{"compound": "diamond-cubic Ge", "space_group": "No. 227", "system": "N-vacancy complex, at the measured lattice, charge -3, atom: Ge with 5 Ge at 2.49 to 3.21 Å, 2.0 Å from the defect", "method": "r²SCAN", "ground-state partial charge on germanium from Bader analysis [e]": 0.07, "Δq_Bader(Ge) relative to the pristine bulk [e]": 0.07}
{"compound": "rutile GeO2", "space_group": "P42/mnm", "system": "vacancy of O next to a vacancy of O, charge 0", "method": "r²SCAN", "remark": "the vacancy's electrons may be shared out unevenly", "Bader charge on a single Ge atom at 3.3 Å from the defect centre [e]": 2.48, "average partial charge from Bader analysis of 6 oxygen atoms 3.6 Å away from the defect center [e]": -1.28, "average partial charge from Bader analysis of 2 oxygen atoms 3.7 Å away from the defect center [e]": -1.29, "Bader charge on a single O atom at 5.1 Å from the defect centre [e]": -1.31}